DFT results

A neutral Te-on-Se antisite in Zn2SeTe (space group R3m) (28-atom cell) was studied in DFT (PBEsol), where its average displacement of first-nearest-neighbor atoms away from the defect site equals 0.133 Å and its maximum displacement of a host atom from its unrelaxed position equals 0.149 Å.

A neutral S vacancy (V_S) (next to 3 Mo) in MoNbS2Se2 (space group P3m1) (supercell of 24 atoms) was studied in PBE+D3(BJ), where its average displacement of first-nearest-neighbor atoms away from the defect site equals -0.013 Å and its maximum displacement of a host atom from its unrelaxed position equals 0.061 Å.

Within DFT-LDA, a neutral Bi vacancy in Al2SbBi (space group P-4m2) (32-atom cell) is found to have an average displacement of first-nearest-neighbor atoms away from the defect site of -0.587 Å and a maximum displacement of a host atom from its unrelaxed position of 0.786 Å.

Within DFT (PBEsol), a neutral Si-on-Ge antisite defect (Si_Ge) (site 5 of 7) in ordered Ge0.875Si0.125 (space group P3m1) (supercell of 32 atoms) is found to have an average displacement of first-nearest-neighbor atoms away from the defect site of -0.036 Å and a maximum displacement of a host atom from its unrelaxed position of 0.046 Å.

A neutral Sb vacancy (V_Sb) in ordered In0.5Al0.5As0.5Sb0.5 (space group P3m1) (supercell of 36 atoms) was studied in DFT (PBEsol), where its average displacement of first-nearest-neighbor atoms away from the defect site equals -0.265 Å and its maximum displacement of a host atom from its unrelaxed position equals 0.932 Å.

A neutral Cd vacancy (V_Cd) (site 2 of 5) in Cd5HgS3Te3 (space group Pm) (supercell of 24 atoms) was studied in DFT (PBE), where its average displacement of first-nearest-neighbor atoms away from the defect site equals -0.323 Å and its maximum displacement of a host atom from its unrelaxed position equals 1.235 Å.

Within PBE+D3(BJ), a neutral S vacancy (Vac_S) (next to 3 Mo) in MoVS2Se2 (space group P3m1) (supercell of 24 atoms) is found to have an average displacement of first-nearest-neighbor atoms away from the defect site of -0.019 Å and a maximum displacement of a host atom from its unrelaxed position of 0.032 Å.

A neutral As vacancy (V_As) (site 3 of 8) in As4P (space group Cm) (supercell of 30 atoms) was studied in PBE+D3(BJ), where its average displacement of first-nearest-neighbor atoms away from the defect site equals -0.051 Å and its maximum displacement of a host atom from its unrelaxed position equals 0.209 Å.

Within PBE+D3(BJ), a neutral Ta vacancy in TaWSe4 (space group P-6m2) (24-atom cell) is found to have an average displacement of first-nearest-neighbor atoms away from the defect site of 0.006 Å and a maximum displacement of a host atom from its unrelaxed position of 0.086 Å.

Within rev-vdW-DF2, a neutral Mo-on-S antisite defect (Mo_S) (site 3 of 3) in ordered W0.5Mo0.5S1.5Te0.5 (space group P3m1) (supercell of 24 atoms) is found to have an average displacement of first-nearest-neighbor atoms away from the defect site of -0.065 Å and a maximum displacement of a host atom from its unrelaxed position of 0.068 Å.

A neutral Si-on-C antisite defect (Si_C) in Si2CGe (space group P3m1) (supercell of 36 atoms) was studied in DFT (PBE), where its average displacement of first-nearest-neighbor atoms away from the defect site equals 0.303 Å and its maximum displacement of a host atom from its unrelaxed position equals 0.349 Å.